Simulation summary

## amorphous SiO2 with 4.1 OH per nm², surface O atom (bonded to H and Si, and to Hf of the adsorbate; 0.6 Å below the adsorbate-free surface's top heavy atom) beside intact adsorbed Hf(OEt)4, coverage 0.34 per nm²
HSE06 ΔSCF on r2SCAN+rVV10 geometries results
remark: its lab check passed, but had no case like this; one small patch, and a learned potential made the glass; the surface is metastable, as it has a lower form; at best metastable, as a reacted form is lower
E_B(O 1s) (adsorbate-free surface E_vac = 0, calibrated to one experimental line): 539.40 eV
O 1s relative binding energy (substrate line set to zero): 1.23 eV

## monoclinic HfO₂(001) hydroxylated to 7.6 bridged OH groups/nm², surface O atom (bonded to Hf, and to C of the adsorbate; 0.9 Å above the adsorbate-free surface's top heavy atom) beside intact adsorbed CO2, adsorbate coverage of 0.95 per nm²
HSE06 ΔSCF on r2SCAN+rVV10 geometries results
remark: its lab check passed, but had no case like this; a bond of the surface opens
E_B(O 1s) (adsorbate-free surface E_vac = 0, calibrated to one experimental line): 536.56 eV
O 1s relative binding energy (substrate line set to zero): 1.25 eV

## hydroxylated α-Al₂O₃(0001) slab carrying 15.3 bridging OH groups per square nanometer of surface, surface O atom (bonded to H and 2 Al, and to Si of the adsorbate; level with the adsorbate-free surface's top heavy atom) beside the adsorbed product of the step O-H* + O-SiCl3* → (O)2SiCl2* + HCl (earlier: SiCl4 binds at O-H and loses Cl as HCl), adsorbate coverage of 0.73 per nm²
PBEsol ΔSCF on r2SCAN+rVV10 geometries results
remark: its lab check passed, but had no case like this; the product may have lower forms
E_B(O 1s) (adsorbate-free surface E_vac = 0, calibrated to one experimental line): 536.59 eV
O 1s relative binding energy (substrate line set to zero): 2.25 eV

## hydroxylated hexagonal (wurtzite) ZnO(101̄0) with terminal OH at 3.0, bridging OH at 3.0 and H₂O at 3.0 per nm², surface O atom (bonded to 3 Zn, and to Al of the adsorbate; 1.5 Å below the adsorbate-free surface's top heavy atom) beside the adsorbed product of the step O-H* + AlCl3 → O-AlCl2* + HCl, adsorbate coverage of 0.75 per nm²
HSE06 ΔSCF on r2SCAN+rVV10 geometries results
remark: its lab check passed, but had no case like this; the product may have lower forms
E_B(O 1s) (adsorbate-free surface E_vac = 0, calibrated to one experimental line): 535.99 eV
O 1s relative binding energy (substrate line set to zero): 1.04 eV